crystal; system; functional; remark; Bader charge of He [e]; largest displacement of an atom of the glass [Å]; strain energy of the glass [eV]
a-SiOₓ (x = 1.5, Si44O66 model); one He atom, at one cell's lowest site, centred 3.02 Å from the nearest atom of the undisturbed glass, closest contact He to O 3.03 Å, at rest; r2SCAN+rVV10; the glass is a bond-switching model; -0.01; 0.02; 0.00
Y2O3 with an amorphous structure; one He atom, at one cell's bottleneck, in a ring of 3 Y and 3 O atoms, centred 1.77 Å from the nearest atom of the undisturbed glass, closest contact He to O 2.06 Å, at the transition state; r2SCAN+rVV10; "a learned potential made the glass; bonds of the glass change; counted from a lower form of the glass"; -0.05; 1.12; 0.35